We ran r²SCAN-D4//ωB97X-D3(BJ) on the gas-phase dissociative ionization e⁻ + Si(CH2SiMe3)(OMe)3 → Si(OMe)3⁺ + CH2SiMe3 + 2 e⁻ (remark: not checked against measurements) and found that its thermochemical threshold at 0 K is 10.08 eV. We ran CCSD(T)//ωB97X-D3(BJ) on the gas-phase ion-pair formation e⁻ + Se(NMe2)(OH) → Se(NMe2)⁺ + OH⁻ + e⁻ (remark: not checked against measurements) and found that its thermochemical threshold at 0 K is 8.45 eV. We ran PBE0-D3(BJ)//ωB97X-D3(BJ) on the gas-phase ion-pair formation e⁻ + SnCl3(OEt) → SnCl3⁻ + OEt⁺ (rearranged) + e⁻ (remark: not checked against measurements) and found that its thermochemical threshold at 0 K is 5.25 eV. When dissociative electron attachment to gas-phase InHF yielding InH⁻ + F is calculated with PBE0-D3(BJ)//ωB97X-D3(BJ) (remark: not checked against measurements), the thermochemical threshold at 0 K is 3.19 eV. We ran B2GP-PLYP-D3(BJ)//ωB97X-D3(BJ) on the appearance of Mg⁺ from gas-phase MgBr under electron impact (co-products: Br + 2 e⁻) (remark: not checked against measurements) and found that its thermochemical threshold at 0 K is 10.21 eV. When gas-phase dissociative attachment (e + C2F5CN → CN + C2F5⁻) (parent molecule: pentafluoropropionitrile) is calculated with CCSD(T)//ωB97X-D3(BJ) (remark: not checked against measurements), the thermochemical threshold at 0 K is 2.82 eV. When dissociative ionization of gaseous BF3(NH3) by electron impact to give BF3 + NH3⁺ + 2 e⁻ is calculated with CCSD(T)//ωB97X-D3(BJ) (remark: not checked against measurements), the thermochemical threshold at 0 K is 10.96 eV. We ran CCSD(T)//ωB97X-D3(BJ) on the appearance of I⁺ from gaseous GaI3 under electron impact (co-products: GaI2 + 2 e⁻) (remark: not checked against measurements) and found that its thermochemical threshold at 0 K is 13.02 eV. We ran B2GP-PLYP-D3(BJ)//ωB97X-D3(BJ) on the appearance of F⁺ from gaseous GeHFCl2 under electron impact (co-products: GeHCl2 + 2 e⁻) (remark: not checked against measurements) and found that its thermochemical threshold at 0 K is 22.64 eV. We ran CCSD(T)//ωB97X-D3(BJ) on dissociative electron ionisation of an isolated SiH3(NH2) molecule into SiH3⁺, neutral NH2 and 2 outgoing electrons (remark: not checked against measurements) and found that its thermochemical threshold at 0 K is 12.43 eV. When the gas-phase ion-pair formation e⁻ + Nb(NtBu)(OH)3 → Nb(NtBu)(OH)2⁺ + OH⁻ + e⁻ is calculated with r²SCAN-D4//ωB97X-D3(BJ) (remark: not checked against measurements), the thermochemical threshold at 0 K is 10.05 eV. We ran ωB97M-V//ωB97X-D3(BJ) on the reaction Al(CF3)3(g) + e⁻ → Al(CF3)2⁺(g, rearranged) + CF3(g) + 2e⁻ (remark: not checked against measurements) and found that its thermochemical threshold at 0 K is 8.28 eV. We ran B2GP-PLYP-D3(BJ)//ωB97X-D3(BJ) on the gas-phase dissociative ionization e⁻ + Hdmae → dmae⁺ (rearranged) + H + 2 e⁻ (parent molecule: 2-dimethylaminoethanol, dmae: 2-dimethylaminoethoxyl radical) (remark: this method's mean absolute error is over its lab check's limit) and found that its thermochemical threshold at 0 K is 9.15 eV. When the gas-phase dissociative electron attachment e⁻ + AsCl2(OEt) → AsCl(OEt) + Cl⁻ is calculated with ωB97M-V//ωB97X-D3(BJ) (remark: not checked against measurements), the thermochemical threshold at 0 K is -0.18 eV. We ran PBE0-D3(BJ)//ωB97X-D3(BJ) on the gas-phase dissociative electron attachment e⁻ + ZrF3(NMe2) → ZrF2(NMe2)⁻ + F (remark: not checked against measurements) and found that its thermochemical threshold at 0 K is 6.02 eV. When dissociative electron ionisation of an isolated AsH2(NH2) molecule into AsH2⁺, neutral NH2 and 2 outgoing electrons is calculated with r²SCAN-D4//ωB97X-D3(BJ) (remark: not checked against measurements), the thermochemical threshold at 0 K is 12.17 eV. We ran PBE0-D3(BJ)//ωB97X-D3(BJ) on the gas-phase ion-pair formation e⁻ + SiCl2I2 → SiClI2⁺ + Cl⁻ + e⁻ (remark: not checked against measurements) and found that its thermochemical threshold at 0 K is 8.25 eV. When H⁻ production by DEA to gas-phase CO(OH)2 with HOCO2 as the neutral fragment (parent molecule: carbonic acid) is calculated with ωB97M-V//ωB97X-D3(BJ) (remark: not checked against measurements), the thermochemical threshold at 0 K is 3.93 eV. We ran CCSD(T)//ωB97X-D3(BJ) on the gas-phase dissociative ionization e⁻ + SbH2(tBu) → SbH2⁺ + tBu + 2 e⁻ (remark: not checked against measurements) and found that its thermochemical threshold at 0 K is 10.68 eV. When the gas-phase dissociative electron attachment e⁻ + TiCl(NH2)3 → TiCl(NH2)2 + NH2⁻ is calculated with B2GP-PLYP-D3(BJ)//ωB97X-D3(BJ) (remark: not checked against measurements), the thermochemical threshold at 0 K is 3.01 eV. When the gas-phase dissociative ionization e⁻ + Mo(NtBu)Br → Mo(NtBu)⁺ + Br + 2 e⁻ is calculated with PBE0-D3(BJ)//ωB97X-D3(BJ) (remark: not checked against measurements), the thermochemical threshold at 0 K is 10.33 eV. When the gas-phase dissociative electron attachment e⁻ + BMe2(NHMe) → BMe2⁻ + NHMe is calculated with ωB97M-V//ωB97X-D3(BJ) (remark: not checked against measurements), the thermochemical threshold at 0 K is 5.56 eV. We ran CCSD(T)//ωB97X-D3(BJ) on the gas-phase ion-pair formation e⁻ + AsH2(OtBu) → AsH(OtBu)⁺ + H⁻ + e⁻ (remark: not checked against measurements) and found that its thermochemical threshold at 0 K is 9.68 eV. We ran PBE0-D3(BJ)//ωB97X-D3(BJ) on the gas-phase dissociative ionization e⁻ + Zr(vinyl)(OMe)3 → Zr(vinyl)(OMe)2⁺ + OCH3 + 2 e⁻ (remark: not checked against measurements) and found that its thermochemical threshold at 0 K is 10.46 eV. When the gas-phase dissociative electron attachment e⁻ + BMe2(NMe2) → BMe(NMe2) + CH3⁻ is calculated with ωB97M-V//ωB97X-D3(BJ) (remark: not checked against measurements), the thermochemical threshold at 0 K is 4.36 eV. When the reaction B(SiH3)(g) + e⁻ → B(g) + SiH3⁺(g) + 2e⁻ is calculated with CCSD(T)//ωB97X-D3(BJ) (remark: not checked against measurements; a structure keeps a stray imaginary mode), the thermochemical threshold at 0 K is 10.62 eV. We ran B2GP-PLYP-D3(BJ)//ωB97X-D3(BJ) on the gas-phase dissociative electron attachment e⁻ + TiCl3(OCH2CF3) → TiCl3⁻ + OCH2CF3 (remark: not checked against measurements) and found that its thermochemical threshold at 0 K is 2.24 eV. When dissociative electron attachment to gas-phase SnFBr3 yielding SnFBr2⁻ + Br is calculated with ωB97M-V//ωB97X-D3(BJ) (remark: not checked against measurements), the thermochemical threshold at 0 K is -1.13 eV. When the electron-induced dipolar dissociation of gaseous CFBr2 into Br⁻ and CFBr⁺ is calculated with CCSD(T)//ωB97X-D3(BJ) (remark: not checked against measurements), the thermochemical threshold at 0 K is 8.44 eV. We ran CCSD(T)//ωB97X-D3(BJ) on the gas-phase ion-pair formation e⁻ + SiH2(SMe2) → SiH(SMe2)⁺ + H⁻ + e⁻ (remark: not checked against measurements) and found that its thermochemical threshold at 0 K is 8.81 eV. We ran ωB97M-V//ωB97X-D3(BJ) on the gas-phase ion-pair formation e⁻ + tBuCOOH → (CH3)3CCO2⁺ (as loosely held pieces) + H⁻ + e⁻ (parent molecule: pivalic acid) (remark: not checked against measurements) and found that its thermochemical threshold at 0 K is 9.45 eV. We ran ωB97M-V//ωB97X-D3(BJ) on dissociative electron attachment to gas-phase MoBr2(CO) yielding MoBr(CO)⁻ + Br (remark: not checked against measurements) and found that its thermochemical threshold at 0 K is 1.56 eV.